{"compound": "rhombohedral K₂MgC₂O₆", "space_group": "R-3m, no. 166", "method": "DFT-r2SCAN", "remark": "without LO-TO splitting", "highest phonon wavenumber at q = 0 (without LO–TO splitting) [cm^-1]": 1446}
{"compound": "orthorhombic Mn₅Sn", "space_group": "Cmmm, no. 65", "system": "on the lattice of Mn5Ge", "method": "DFT-PBEsol", "remark": "without LO-TO splitting", "highest phonon wavenumber at q = 0 (without LO–TO splitting) [cm^-1]": 352}